When P substituting for Se (PSe) (site 6 of 7) in Sn3GeSSe7 (No. 8) (1/21 substitution) is calculated with r2SCAN+D3(BJ)-ATM, the substitutional energy is 2.03 eV. When B substituting for Ga (BGa) in In3GaP4 (No. 115) (1/4 substitution) is calculated with r2SCAN meta-GGA, the substitutional energy is 1.99 eV. When Te substituting for Sb (TeSb) in In5AsSb4 (No. 82) (1/12 substitution) is calculated with r2SCAN+SOC (remark: doubtful: it includes the strain energy of another functional's geometry), the substitutional energy is -0.11 eV. When I substituting for S (site 4 of 10) in Hf2Zr2NbS10 (P3m1) (1 in 30) is calculated with rVV10, the substitutional energy is 0.62 eV. We ran r2SCAN+rVV10 on Lu substituting for Sr (LuSr) in cubic double perovskite Sr2AlTaO6 (1/8 substitution) and found that its substitutional energy is 2.12 eV. We ran vdW-DF2 on Zn substituting for Cd (ZnCd) in Ag2CdSnSe4 (No. 6) (1/4 substitution) (remark: doubtful: it includes the strain energy of another functional's geometry) and found that its substitutional energy is -0.28 eV. We ran r2SCAN meta-GGA on Ta at a substitutional site (TaNb) (16-fold site) in Nb (No. 194) (1/36 substitution) and found that its substitutional energy is 0.03 eV. When Ge substituting for Sn in CdSnO3 (Pnma) (1 in 8) is calculated with DFT (PBEsol), the substitutional energy is 0.37 eV. We ran HSE06 hybrid DFT on Cu substituting for Zn (CuZn) in Sc4AuZnGa2 (No. 166) (1/4 substitution) (remark: doubtful) and found that its substitutional energy is 0.10 eV. When Ge substituting for Al (GeAl) in B20 PtAl (1/16 substitution) is calculated with DFT (PBEsol), the substitutional energy is 1.37 eV. We ran PET-OMAD-S (machine-learned potential) on Ge substituting for Sb (GeSb) (site 2 of 4) in In3Ga2PSb4 (No. 160) (1/16 substitution) and found that its substitutional energy is 0.51 eV. We ran DFT (PBEsol) on S substituting for O (SO) (4-fold site) in NaBa2Ta3O9 (No. 164) (1/18 substitution) and found that its substitutional energy is 3.62 eV. We ran optB88-vdW on Si substituting for Al (SiAl) in TiRuRhAl (No. 216) (1/8 substitution) (remark: doubtful: it includes the strain energy of another functional's geometry) and found that its substitutional energy is 0.71 eV. When Ta substituting for Sn (TaSn) in fluorite-type PtSn2 (1/16 substitution) is calculated with TM (remark: doubtful: it includes the strain energy of another functional's geometry), the substitutional energy is 0.73 eV. We ran AM05 on Ag substituting for Zn (site 2 of 3) in Ca5Zn3 (Fmmm) (1 in 12) (remark: doubtful: it includes the strain energy of another functional's geometry) and found that its substitutional energy is -0.24 eV. We ran HSE06 hybrid DFT on Ge substituting for Pt in PtTe2 (P-3m1) (1 in 9) and found that its substitutional energy is 1.59 eV.